Calculated properties

TiTaNb2Co8 (space group P3m1, No. 156) by DFT (PBEsol) → mean density of states in a window of roughly ±0.4 eV centred on E_F 1.425 states/eV per atom, spin polarisation in the vicinity of the Fermi level -6.78 %, highest spin magnetic moment among all atomic sites 0.582 μ_B
ordered ZrW0.5Mo0.5S4 (space group Pm, No. 6), biaxially strained by +1% in the (001) plane by DFT-LDA → mean density of states in a window of roughly ±0.4 eV centred on E_F 0.576 states/eV per atom